Simulation summary

SiCl(CH3)3 + CH3CH2OH → Si(CH3)3(OCH2CH3) + HCl (gas-phase protonolysis) by CCSD(T)//ωB97X-D3(BJ) (remark: the same calculation in ωB97M-V missed its lab check on activation energies) → enthalpy of activation at 298 K (singlet pathway, from separated reactants) 91.2 kJ/mol
bare Au(111) surface, ordered monolayer of the phosphonic acid C11H25O3P (R-PO(OH)2 → RPO3H* + ½ H2, R = undecyl), 4.58 molecules per nm², 1 per cell by rev-vdW-DF2 (remark: not checked against measurements; without the herringbone reconstruction) → grafting energy per molecule from the vapour onto the ungrafted surface (favourable when negative) -1.29 eV, grafting energy per unit area from the vapour onto the ungrafted surface (negative = favourable) -5.9 eV/nm², work function of the unfunctionalized surface 5.44 eV
bare Ir(111), ordered monolayer of the alkyne C6H10 (R-C≡CH → RCC* + ½ H2, R = butyl), 3.93 molecules per nm², 1 per cell by rev-vdW-DF2 (remark: not checked against measurements) → work function of the unfunctionalized surface 5.78 eV
amorphous indium gallium zinc oxide with an atomic ratio of In:Ga:Zn = 2:3:1, O atom (bonded to 2 In and 1 Ga; 2.58 Å from the defect) at an O vacancy with one H 2.0 Å away (charge -1; as H on metal; the missing O was bonded to 1 In and 2 Ga; the metals nearest to the vacant site are In at 1.5 Å, Ga at 2.0 Å, Ga at 2.6 Å, Zn at 3.3 Å and Ga at 3.4 Å) by r²SCAN (remark: such values missed their lab check; a learned potential made the glass; it may ionize in a larger cell; metals trap two of the electrons, and in HSE06 such forms are almost never as stable as charge +1) → oxygen-17 quadrupolar coupling C_Q 5.07 MHz, EFG asymmetry parameter η 0.19